At the r2SCAN+rVV10//rev-vdW-DF2 level, the elementary step AlClF2* → AlF2* + Cl* at the Al/Ni-terminated (110) surface of NiAl (remark: the same calculation in rev-vdW-DF2 missed its lab check; the saddle has no imaginary mode on a rigid slab) shows an activation energy from the adsorbed reactant of 0.56 eV and a TS energy vs. gas-phase reactant of -1.63 eV.
According to optB88-vdW//rev-vdW-DF2, the reaction BCl* → B* + Cl* on Cu(111) (remark: the same calculation in rev-vdW-DF2 missed its lab check) has an activation energy from the adsorbed reactant of 1.62 eV.
According to r2SCAN+rVV10//rev-vdW-DF2, the elementary step AlHI* → AlH* + I* at the Al/Rh-terminated (110) surface of RhAl (remark: the same calculation in rev-vdW-DF2 missed its lab check; a bond is so stretched that an adsorbate may be little more than its pieces) has an activation energy from the adsorbed reactant of 0.56 eV.
According to rev-vdW-DF2, scission of surface-bound CCCHCO into surface-bound CHCO and C2 on W(110) (remark: this method missed its lab check) has an activation energy from the adsorbed reactant of 0.76 eV.
At the r2SCAN+rVV10//rev-vdW-DF2 level, the reaction SiBr* → Br* + Si* on Si-terminated C49-TiSi2(021) (axes a < c < b) (remark: the same calculation in rev-vdW-DF2 missed its lab check) shows an activation energy from the adsorbed reactant of 0.64 eV.
At the rev-vdW-DF2 level, the reaction SiCl3N(CH3)2* → SiCl2N(CH3)2* + Cl* on Co/Si-terminated CoSi(100) (remark: this method missed its lab check; an adsorbed state has a lower form, perhaps behind a barrier; DFT didn't follow the whole path) shows an activation energy from the adsorbed reactant of 0.23 eV.
At the rev-vdW-DF2 level, dissociation of adsorbed C2H5 into CH3CH* and H* on Si-terminated CoSi2(111) (remark: this method missed its lab check) shows an activation energy from the adsorbed reactant of 0.66 eV.
According to optB88-vdW//rev-vdW-DF2, the reaction HF* → F* + H* on Rh(211) (remark: the same calculation in rev-vdW-DF2 missed its lab check) has an activation energy from the adsorbed reactant of 0.43 eV and a TS energy vs. gas-phase reactant of 0.07 eV.